Calculated properties

At the harmonic transition-state theory on RPBE//rev-vdW-DF2 level, the reaction H2* → 2 H* on Mo(110) precovered with 2.3 (EtCp) per nm² (1.75 nm² cell) (remark: an adsorbed state may be short-lived; it may split as it lands; the saddle has no imaginary mode on a rigid slab; the saddle is mainly another motion than the bond's breaking; the reactant is unbound in this method, so this means little) shows a log10 k_fwd (s⁻¹) at 200 °C of 12.7, a log10 k_fwd (s⁻¹) at 300 °C of 12.7 and a log10 k_fwd (s⁻¹) at 400 °C of 12.7. At the harmonic transition-state theory on r²SCAN+rVV10//rev-vdW-DF2 level, AlCl3* → AlCl2* + Cl*, Al/Ni-terminated NiAl(110), 2.4 acac nm⁻² precoverage (1.64 nm² cell, acac: acetylacetonate) (remark: the same calculation in rev-vdW-DF2 missed its lab check on clean surfaces' barriers; the saddle has no imaginary mode on a rigid slab; may be too fast, as any rise to the separated fragments isn't counted) shows a log10 k_fwd (s⁻¹) at 200 °C of 10.7, a log10 k_fwd (s⁻¹) at 300 °C of 10.9, a log10 k_fwd (s⁻¹) at 400 °C of 11.1 and a log10 of the reactive uptake coefficient at 300 °C, excluding site blocking by the layer of 0.0. At the harmonic transition-state theory on r²SCAN+rVV10//rev-vdW-DF2 level, the reaction Ir(CH2CHCHCH2)(Cp)* + H* → Ir(CH2CHCHCH2)* + CpH* on Ir(211) precovered with 5.5 H per nm² (1.82 nm² cell) (remark: the same calculation in rev-vdW-DF2 missed its lab check on clean surfaces' barriers; the barrier may be far too high, as the path may not begin at the reactant's lowest pose; the barrier may be too low, as DFT didn't follow the whole path; a lower path may have been missed; DFT didn't follow the whole path; the saddle is mainly another motion than the bond's breaking; may be too fast, as any rise to the separated fragments isn't counted) shows a common logarithm of the rate constant of the forward reaction in s⁻¹ per site, at 200 °C and unit coverages of -14.8, a common logarithm of the rate constant of the forward reaction in s⁻¹ per site, at 300 °C and unit coverages of -10.0 and a common logarithm of the rate constant of the forward reaction in s⁻¹ per site, at 400 °C and unit coverages of -6.7. At the harmonic transition-state theory on rev-vdW-DF2 level, the elementary step CHC(O)CHCC* + O* → CCCHC(C)O* + OH* on Rh(100) (remark: this method missed its lab check on barriers) shows a common logarithm of the rate constant of the forward reaction in s⁻¹ per site, at 200 °C and unit coverages of 5.3, a common logarithm of the rate constant of the forward reaction in s⁻¹ per site, at 300 °C and unit coverages of 6.7, a common logarithm of the rate constant of the forward reaction in s⁻¹ per site, at 400 °C and unit coverages of 7.7 and a log10 k_b (s⁻¹ per site, unit coverages) at 300 °C of 5.4.